First-principles data

* RuCo6 (space group C2/m), -0.5% biaxial strain in the (100) plane: DFT (PBEsol) longest distance from Co to its first shell of neighbours 2.531 Å, strain normal to the (100) plane 0.443 %
* Tl<sub>6</sub>Co<sub>5</sub>Mn (space group Cmmm): DFT (PBEsol) longest distance from Co to its first shell of neighbours 3.210 Å
* CoMo<sub>5</sub>Ti<sub>2</sub> (space group Pmmm), uniaxial [100] strain of +3%: DFT (PBEsol) longest distance from Co to its first shell of neighbours 3.205 Å, mean transverse strain -0.890 %
* MnCoNi14 (space group Amm2), -2.4% uniaxial strain along [010]: r2SCAN meta-GGA longest distance from Co to its first shell of neighbours 2.493 Å, mean transverse strain 0.650 %
* CoPdNi3 (space group Imm2), +2.4% uniaxial strain along [001]: DFT (PBEsol) longest distance from Co to its first shell of neighbours 2.865 Å, mean transverse strain -0.804 %
* CoPtNi2Si4 (space group Pm), -2% uniaxial strain along [100]: r2SCAN meta-GGA longest distance from Co to its first shell of neighbours 2.802 Å, mean transverse strain 0.631 %
* Co<sub>7</sub>Ni<sub>2</sub> (space group Immm), +2% isotropic strain within the (100) plane: DFT (PBEsol) longest distance from Co to its first shell of neighbours 2.522 Å, strain normal to the (100) plane -1.151 %
* CoMnV<sub>6</sub> (space group Cmmm), -0.75% isotropic strain within the (010) plane: r2SCAN meta-GGA longest distance from Co to its first shell of neighbours 2.524 Å, strain normal to the (010) plane 0.500 %
* Ni<sub>4</sub>Co<sub>3</sub>Fe (space group Immm), +1.6% isotropic strain within the (100) plane: r2SCAN meta-GGA longest distance from Co to its first shell of neighbours 2.554 Å, strain normal to the (100) plane -2.105 %
* NiPtCoFe (space group P2/m), +1% isotropic strain within the (100) plane: DFT (PBEsol) longest distance from Co to its first shell of neighbours 2.660 Å, strain normal to the (100) plane -0.642 %
* MoWCoNi2Si4 (space group C2), at 16 GPa: r2SCAN meta-GGA longest distance from Co to its first shell of neighbours 2.491 Å, change in volume -6.790 %
* Co<sub>2</sub>Ti<sub>5</sub> (space group C2/c), uniaxial [010] strain of -2%: r2SCAN meta-GGA longest distance from Co to its first shell of neighbours 2.945 Å
* CoTaSc<sub>2</sub> (space group Imm2), +1% isotropic strain within the (010) plane: r2SCAN meta-GGA longest distance from Co to its first shell of neighbours 2.867 Å, strain normal to the (010) plane -0.487 %
* CoV<sub>5</sub> (space group Cmmm), +0.75% isotropic strain within the (001) plane: r2SCAN meta-GGA longest distance from Co to its first shell of neighbours 2.538 Å, strain normal to the (001) plane -0.949 %
* Au<sub>3</sub>Cu<sub>5</sub>Co<sub>2</sub>Fe<sub>2</sub> (space group Cm), -1.5% isotropic strain within the (001) plane: DFT (PBEsol) longest distance from Co to its first shell of neighbours 2.886 Å, strain normal to the (001) plane 1.981 %
* Ni<sub>7</sub>Co<sub>2</sub>Mn<sub>3</sub> (space group Pmmm), uniaxial [100] strain of -2.25%: DFT (PBEsol) longest distance from Co to its first shell of neighbours 2.502 Å, mean transverse strain 0.872 %
* CoCs<sub>2</sub>SeSF (space group Cm), uniaxial [11-20] strain of +1%: HSE06 hybrid DFT longest distance from Co to its first shell of neighbours 2.466 Å, mean transverse strain -0.229 %
* NiCo<sub>5</sub> (space group Cmmm), uniaxial [100] strain of -0.8%: r2SCAN meta-GGA longest distance from Co to its first shell of neighbours 2.486 Å, mean transverse strain 0.324 %
* GaCoLuO<sub>4</sub> (space group Cm), at 12 GPa: r2SCAN meta-GGA longest distance from Co to its first shell of neighbours 2.274 Å, change in volume -5.874 %
* Co<sub>6</sub>Mn<sub>5</sub>Ge (space group Immm), uniaxial [001] strain of -2%: DFT (PBEsol) longest distance from Co to its first shell of neighbours 2.458 Å, mean transverse strain 0.573 %
* Ni<sub>5</sub>Co (space group P2/m), +1% isotropic strain within the (100) plane: DFT (PBEsol) longest distance from Co to its first shell of neighbours 2.465 Å, strain normal to the (100) plane -0.733 %
* Ni<sub>6</sub>Co<sub>2</sub>FeMn<sub>3</sub> (space group Pmm2), +1% isotropic strain within the (001) plane: DFT (PBEsol) longest distance from Co to its first shell of neighbours 2.509 Å, strain normal to the (001) plane -0.468 %
* NiCo<sub>2</sub>Rh (space group Pmm2), +1.5% isotropic strain within the (001) plane: DFT (PBEsol) longest distance from Co to its first shell of neighbours 2.593 Å, strain normal to the (001) plane -1.134 %
* Co<sub>3</sub>Ir (space group Imm2), -1.6% isotropic strain within the (001) plane: DFT (PBEsol) longest distance from Co to its first shell of neighbours 2.570 Å, strain normal to the (001) plane 1.171 %